Calculations on solid Zn(C10H23B2N2)2 (C10H23B2N2 has SMILES CB1[C-](C)B(C)N(C(C)C)N1C(C)C) (molecular crystal, space group P-1, 3 formula units per primitive cell, an ordered model of a disordered crystal) with PBE0-D4//rev-vdW-DF2 (remark: the same calculation in rev-vdW-DF2 missed its lab check on differences between like compounds) yield a ΔE_sub (static, no vibrations) of 116.2 kJ/mol, an approximate solid-to-gas enthalpy change at 298 K (static energy change − 2RT) of 111.2 kJ/mol and a static sublimation energy (D4 dispersion term only) of 140.7 kJ/mol. With r2SCAN-D4//rev-vdW-DF2, we obtain for the sublimation of Co2(CO)8 (P21/m phase, molecular solid, 4 formula units in each primitive cell) (remark: the same calculation in rev-vdW-DF2 missed its lab check on differences between like compounds) a ΔE_sub (static, no vibrations) of 90.4 kJ/mol, a Δ_subH at 298 K of 85.5 kJ/mol and a static sublimation energy (D4 dispersion term only) of 51.6 kJ/mol. Calculations on the sublimation 1/2 Y2(C4H14NSi2)6(s) → YC12H42N3Si6(g) (C4H14NSi2 has SMILES C[SiH](C)[N-][SiH](C)C) (molecular crystal, space group P-1, 2 formula units per primitive cell) with rev-vdW-DF2 (remark: this method missed its lab check on differences between like compounds; this functional's sublimation energies depend on the pseudopotentials) yield a ΔE_sub (static, no vibrations) of 170.6 kJ/mol and a Δ_subH at 298 K of 163.2 kJ/mol. With r2SCAN+rVV10//rev-vdW-DF2, we obtain for solid Zr(C6H8B)(C7H7) (C6H8B has SMILES CB1C=C[CH-]C=C1, C7H7 has SMILES C1=CC=C[CH-]C=C1) (molecular solid, Pbca (No. 61), 8 formula units per unit cell) (remark: the same calculation in rev-vdW-DF2 missed its lab check on differences between like compounds) a ΔE_sub (static, no vibrations) of 121.2 kJ/mol and an approximate solid-to-gas enthalpy change at 298 K (static energy change − 2RT) of 116.2 kJ/mol. Calculations on the sublimation Al3(C4H9O)3Cl6(s) → Al3(C4H9O)3Cl6(g) (C4H9O has SMILES CCCC[O-]) (molecular crystal, space group P-1, 4 formula units per primitive cell, an ordered model of a disordered crystal) with PBE0-D4//rev-vdW-DF2 (remark: the same calculation in rev-vdW-DF2 missed its lab check on differences between like compounds) yield a ΔE_sub (static, no vibrations) of 135.8 kJ/mol, an approximate solid-to-gas enthalpy change at 298 K (static energy change − 2RT) of 130.9 kJ/mol and a static sublimation energy (D4 dispersion term only) of 141.6 kJ/mol. Calculations on the sublimation 1/2 Al2(C6H12NO)2(Me)4(s) → AlC8H18NO(g) (C6H12NO has SMILES CC([O-])=NC(C)(C)C) (molecular crystal, space group C2) with r2SCAN-D4//rev-vdW-DF2 (remark: the same calculation in rev-vdW-DF2 missed its lab check on differences between like compounds) yield a ΔE_sub (static, no vibrations) of 97.0 kJ/mol and a Δ_subH at 298 K of 92.0 kJ/mol. With PBE0-D4//rev-vdW-DF2, we obtain for the sublimation 1/2 In2(C7H17N2O)2(Me)4(s) → InC9H23N2O(g) (C7H17N2O has SMILES CN(C)CC([O-])CN(C)C) (molecular crystal, space group P-1, 1 formula unit per primitive cell, an ordered model of a disordered crystal) (remark: the same calculation in rev-vdW-DF2 missed its lab check on differences between like compounds) a ΔE_sub (static, no vibrations) of 148.2 kJ/mol and a Δ_subH at 298 K of 143.7 kJ/mol. Calculations on solid Si2H6O (SMILES [SiH3]O[SiH3]) (crystallizing as discrete molecules in P212121, with Z = 4 for the primitive cell) with r2SCAN-D4//rev-vdW-DF2 (remark: the same calculation in rev-vdW-DF2 missed its lab check on differences between like compounds) yield a ΔE_sub (static, no vibrations) of 42.2 kJ/mol, a Δ_subH at 298 K of 36.3 kJ/mol and a static sublimation energy (D4 dispersion term only) of 22.9 kJ/mol. With PBE0-D4//rev-vdW-DF2, we obtain for solid Ga(C11H13N2O)(Me)2 (C11H13N2O has SMILES CC([O-])=CC(C)=NCc1ccccn1) (molecular crystal, space group Pnma, 4 formula units per primitive cell, hypothetical packing copied from the Al analogue) (remark: the same calculation in rev-vdW-DF2 missed its lab check on differences between like compounds) a ΔE_sub (static, no vibrations) of 106.6 kJ/mol, an approximate solid-to-gas enthalpy change at 298 K (static energy change − 2RT) of 101.6 kJ/mol and a static sublimation energy (D4 dispersion term only) of 115.0 kJ/mol. Calculations on solid Ti(C5H4SiMe3)(C7H7) (C5H4SiMe3 has SMILES C[Si](C)(C)c1cc[cH-]c1, C7H7 has SMILES C1=CC=C[CH-]C=C1) (molecular solid, space group: P21/c, formula units per primitive cell: 4, packing: hypothetical, from the Zr analog) with r2SCAN-D4//rev-vdW-DF2 (remark: the same calculation in rev-vdW-DF2 missed its lab check on differences between like compounds) yield a ΔE_sub (static, no vibrations) of 98.5 kJ/mol, a Δ_subH at 298 K of 93.1 kJ/mol and a static sublimation energy (D4 dispersion term only) of 64.3 kJ/mol. With r2SCAN+rVV10//rev-vdW-DF2, we obtain for the sublimation 1/2 Cu2(C10H21N2)2(s) → CuC10H21N2(g) (C10H21N2 has SMILES CCC(C)N=C(C)[N-]C(C)CC) (molecular solid, space group C2/c, 2 f.u. per primitive cell, ordered approximation to the disordered crystal) (remark: the same calculation in rev-vdW-DF2 missed its lab check on differences between like compounds; the crystal's structure is less sure, from a coarse mesh) a ΔE_sub (static, no vibrations) of 312.8 kJ/mol and a Δ_subH at 298 K of 307.1 kJ/mol. Calculations on the sublimation of VF5 (chain structure, space group Pnma, 8 formula units per primitive cell) with r2SCAN-D4//rev-vdW-DF2 (remark: the same calculation in rev-vdW-DF2 missed its lab check on differences between like compounds) yield a ΔE_sub (static, no vibrations) of 54.0 kJ/mol, an approximate solid-to-gas enthalpy change at 298 K (static energy change − 2RT) of 49.1 kJ/mol and a static sublimation energy (D4 dispersion term only) of 16.3 kJ/mol. Calculations on solid Al(C7H19Si2)2(C5H11Si) (C7H19Si2 has SMILES C[Si](C)(C)[CH-][Si](C)(C)C, C5H11Si has SMILES [CH-]=C[Si](C)(C)C) (P-1 phase, molecular solid, 2 formula units in each primitive cell) with r2SCAN+rVV10//rev-vdW-DF2 (remark: the same calculation in rev-vdW-DF2 missed its lab check on differences between like compounds) yield a ΔE_sub (static, no vibrations) of 132.8 kJ/mol and an approximate solid-to-gas enthalpy change at 298 K (static energy change − 2RT) of 127.9 kJ/mol. Calculations on solid C15H30N3O6Sb (SMILES CCN(CC)C(=O)[O][Sb]([O]C(=O)N(CC)CC)[O]C(=O)N(CC)CC) (molecular crystal, space group R-3, 2 formula units per primitive cell) with r2SCAN-D4//rev-vdW-DF2 (remark: the same calculation in rev-vdW-DF2 missed its lab check on differences between like compounds) yield a ΔE_sub (static, no vibrations) of 171.8 kJ/mol, an approximate solid-to-gas enthalpy change at 298 K (static energy change − 2RT) of 166.9 kJ/mol and a static sublimation energy (D4 dispersion term only) of 93.8 kJ/mol. Calculations on the sublimation 1/2 Al2(C7H10F6NO2)2(Me)4(s) → AlC9F6H16NO2(g) (C7H10F6NO2 has SMILES COCCNCC([O-])(C(F)(F)F)C(F)(F)F) (molecular solid, space group: P21/c, formula units per primitive cell: 2, packing: hypothetical, from the In analog) with PBE0-D4//rev-vdW-DF2 (remark: the same calculation in rev-vdW-DF2 missed its lab check on differences between like compounds) yield a ΔE_sub (static, no vibrations) of 89.2 kJ/mol and a Δ_subH at 298 K of 82.3 kJ/mol. Calculations on the sublimation Zn2(C10H12NO)2(Et)2(s) → Zn2(C10H12NO)2(Et)2(g) (C10H12NO has SMILES CC(C)N=c1cccccc1[O-]) (molecular crystal, space group P-1, 1 formula unit per primitive cell) with r2SCAN+rVV10//rev-vdW-DF2 (remark: the same calculation in rev-vdW-DF2 missed its lab check on differences between like compounds) yield a ΔE_sub (static, no vibrations) of 191.0 kJ/mol and an approximate solid-to-gas enthalpy change at 298 K (static energy change − 2RT) of 186.1 kJ/mol. Calculations on the formation of ReC5O5(g) from 1/2 Re2(CO)10(s) (C2/c phase, molecular solid, 2 formula units in each primitive cell) with r2SCAN-D4//rev-vdW-DF2 (remark: the same calculation in rev-vdW-DF2 missed its lab check on differences between like compounds) yield a ΔE_sub (static, no vibrations) of 158.8 kJ/mol and a Δ_subH at 298 K of 152.8 kJ/mol. Calculations on solid Al(C11H22N3Si2)(Me)2 (C11H22N3Si2 has SMILES C[Si](C)(C)[N-]c1cccc(N[Si](C)(C)C)n1) (P21/c phase, molecular solid, 4 formula units in each primitive cell) with r2SCAN+rVV10//rev-vdW-DF2 (remark: the same calculation in rev-vdW-DF2 missed its lab check on differences between like compounds) yield a ΔE_sub (static, no vibrations) of 119.6 kJ/mol and an approximate solid-to-gas enthalpy change at 298 K (static energy change − 2RT) of 114.6 kJ/mol. Calculations on solid C3H12BN (SMILES [BH3-][N+](C)(C)C) (molecular crystal, space group R3m, 1 formula unit per primitive cell) with r2SCAN+rVV10//rev-vdW-DF2 (remark: the same calculation in rev-vdW-DF2 missed its lab check on differences between like compounds) yield a ΔE_sub (static, no vibrations) of 74.6 kJ/mol and a Δ_subH at 298 K of 69.0 kJ/mol. Calculations on solid Ge3NH9 (SMILES [GeH3][N]([GeH3])[GeH3]) (molecular crystal, space group P-1, 2 formula units per primitive cell, hypothetical packing copied from the Si analogue) with r2SCAN+rVV10//rev-vdW-DF2 (remark: the same calculation in rev-vdW-DF2 missed its lab check on differences between like compounds) yield a ΔE_sub (static, no vibrations) of 57.9 kJ/mol and a Δ_subH at 298 K of 52.6 kJ/mol. With rev-vdW-DF2, we obtain for solid Al(C10H18N3)H2 (C10H18N3 has SMILES CN(C)Cc1ccc(CN(C)C)[n-]1) (P21/c phase, molecular solid, 4 formula units in each primitive cell) (remark: this method missed its lab check on differences between like compounds; this functional's sublimation energies depend on the pseudopotentials) a ΔE_sub (static, no vibrations) of 101.8 kJ/mol, an approximate solid-to-gas enthalpy change at 298 K (static energy change − 2RT) of 96.9 kJ/mol, a negative of the intermolecular contribution to the lattice energy (−U_inter) of 104.8 kJ/mol and a molecular relaxation energy (gas-phase minimum minus isolated molecule at its crystal geometry) of -2.9 kJ/mol. With PBE0-D4//rev-vdW-DF2, we obtain for solid Zn(Me)2 (P21/c phase, molecular solid, 4 formula units in each primitive cell) (remark: the same calculation in rev-vdW-DF2 missed its lab check on differences between like compounds) a ΔE_sub (static, no vibrations) of 44.4 kJ/mol, a Δ_subH at 298 K of 39.0 kJ/mol and a static sublimation energy (D4 dispersion term only) of 40.4 kJ/mol. Calculations on the sublimation 1/2 In2(C5H9O2)2(Et)4(s) → InC9H19O2(g) (C5H9O2 has SMILES [O-]CC1CCCO1) (molecular solid, space group: P21/c, formula units per primitive cell: 4, packing: hypothetical, from the Al analog) with r2SCAN+rVV10//rev-vdW-DF2 (remark: the same calculation in rev-vdW-DF2 missed its lab check on differences between like compounds) yield a ΔE_sub (static, no vibrations) of 153.8 kJ/mol and an approximate solid-to-gas enthalpy change at 298 K (static energy change − 2RT) of 148.8 kJ/mol. Calculations on the solid compound Ga(C5H11N)Cl3 (C5H11N denotes the species with SMILES C1CCNCC1) (P-1 phase, molecular solid, 2 formula units in each primitive cell) with PBE0-D4//rev-vdW-DF2 (remark: the same calculation in rev-vdW-DF2 missed its lab check on differences between like compounds) yield a ΔE_sub (static, no vibrations) of 113.6 kJ/mol, a Δ_subH at 298 K of 109.2 kJ/mol and a static sublimation energy (D4 dispersion term only) of 85.3 kJ/mol. Calculations on solid Pt(C8H8F6NO2)2 (C8H8F6NO2 has SMILES COCCN=C(C=C([O-])C(F)(F)F)C(F)(F)F) (hypothetical molecular crystal isostructural with the Pd analogue, space group P-1, 2 f.u. per primitive cell, ordered approximation to a disordered crystal) with r2SCAN-D4//rev-vdW-DF2 (remark: the same calculation in rev-vdW-DF2 missed its lab check on differences between like compounds) yield a ΔE_sub (static, no vibrations) of 136.9 kJ/mol, an approximate solid-to-gas enthalpy change at 298 K (static energy change − 2RT) of 132.0 kJ/mol and a static sublimation energy (D4 dispersion term only) of 87.9 kJ/mol. Calculations on the sublimation Cd2(S2CNEt2)4(s) → Cd2(S2CNEt2)4(g) (molecular crystal, space group P21/c, 2 formula units per primitive cell) with PBE0-D4//rev-vdW-DF2 (remark: the same calculation in rev-vdW-DF2 missed its lab check on differences between like compounds) yield a ΔE_sub (static, no vibrations) of 223.2 kJ/mol, a Δ_subH at 298 K of 219.7 kJ/mol and a static sublimation energy (D4 dispersion term only) of 225.3 kJ/mol. With PBE0-D4//rev-vdW-DF2, we obtain for bulk solid SiBr4 (molecular crystal, space group Pa-3, 8 formula units per primitive cell) (remark: the same calculation in rev-vdW-DF2 missed its lab check on differences between like compounds) a ΔE_sub (static, no vibrations) of 70.0 kJ/mol, a Δ_subH at 298 K of 65.1 kJ/mol and a static sublimation energy (D4 dispersion term only) of 79.0 kJ/mol. Calculations on solid Nb(C5H15N2Si)2(NHtBu)(NtBu) (C5H15N2Si has SMILES CN(C)[N-][Si](C)(C)C) (molecular crystal, space group P21/c, 4 formula units per primitive cell, an ordered model of a disordered crystal) with rev-vdW-DF2 (remark: this method missed its lab check on differences between like compounds; this functional's sublimation energies depend on the pseudopotentials) yield a ΔE_sub (static, no vibrations) of 131.5 kJ/mol, an approximate solid-to-gas enthalpy change at 298 K (static energy change − 2RT) of 126.6 kJ/mol, a negative of the intermolecular contribution to the lattice energy (−U_inter) of 139.5 kJ/mol and a molecular relaxation energy (gas-phase minimum minus isolated molecule at its crystal geometry) of -8.0 kJ/mol. With rev-vdW-DF2, we obtain for bulk solid SnBr4 (P21/c phase, molecular solid, 4 formula units in each primitive cell) (remark: this method missed its lab check on differences between like compounds; this functional's sublimation energies depend on the pseudopotentials) a ΔE_sub (static, no vibrations) of 67.2 kJ/mol, a Δ_subH at 298 K of 62.2 kJ/mol, a negative of the intermolecular contribution to the lattice energy (−U_inter) of 67.4 kJ/mol and a molecular relaxation energy (gas-phase minimum minus isolated molecule at its crystal geometry) of -0.2 kJ/mol. With r2SCAN-D4//rev-vdW-DF2, we obtain for solid Ru(tmeda)(acac)2 (molecular crystal, space group P-1, 2 formula units per primitive cell) (remark: the same calculation in rev-vdW-DF2 missed its lab check on differences between like compounds) a ΔE_sub (static, no vibrations) of 121.5 kJ/mol, an approximate solid-to-gas enthalpy change at 298 K (static energy change − 2RT) of 116.5 kJ/mol and a static sublimation energy (D4 dispersion term only) of 81.8 kJ/mol. With rev-vdW-DF2, we obtain for solid Ga(iPr-amd)2Cl (C2/c phase, molecular solid, 2 formula units in each primitive cell) (remark: this method missed its lab check on differences between like compounds; this functional's sublimation energies depend on the pseudopotentials) a ΔE_sub (static, no vibrations) of 145.0 kJ/mol, an approximate solid-to-gas enthalpy change at 298 K (static energy change − 2RT) of 140.0 kJ/mol, a negative of the intermolecular contribution to the lattice energy (−U_inter) of 154.6 kJ/mol and a molecular relaxation energy (gas-phase minimum minus isolated molecule at its crystal geometry) of -9.6 kJ/mol. With rev-vdW-DF2, we obtain for the formation of MoCl5(g) from 1/2 Mo2Cl10(s) (orthorhombic molecular crystal, Pnma (No. 62), Z = 4) (remark: this method missed its lab check on differences between like compounds; the crystal's electronic state is unsure; this functional's sublimation energies depend on the pseudopotentials) a ΔE_sub (static, no vibrations) of 99.9 kJ/mol and a Δ_subH at 298 K of 95.1 kJ/mol.